Simulation summary

compound & system & method & remark & result \\
\hline
Pt adatom on freestanding monolayer 1T-ZrSe₂ & - & hybrid DFT (HSE06) & the spin is unsure; such sites, shapes and spins missed their lab check & net spin magnetic moment (q = +2) 2 μB \\
vacancy on an O site with F incorporated, near the interface of SiO₂ on Si(001) (structure model 3) & depth in a-SiO₂ = 5.6 Å, relative to interface 1 & hybrid DFT (HSE06) & one site in one model & total spin magnetic moment (q = +1) 0.00 μB; closest-neighbor bond length of the F atom, to Si, charge state +1 1.765 Å; Q(F) from IAO analysis, charge state +1 -0.46 e \\